Calculated properties

With DFT-r2SCAN, we obtain for SrCuAlS3 (P21/m) a formation energy of -1.4 eV/atom.